Calculated properties

Q: What does B3LYP-D4/C-PCM with no outer waters give for [Co(SO4)2(H2O)4]2- (solvent: water) (octahedral, quartet, ligand bound by 2 sulfuryl O; ligand, in any protonation state: sulfate)?
A: The shortest bond length from Co to the ligand's sulfuryl O is 2.079 Å, the longest bond length from Co to the ligand's sulfuryl O is 2.100 Å, the minimum Co–O(H2O) bond distance is 2.139 Å and the longest Co–O(H2O) bond is 2.168 Å.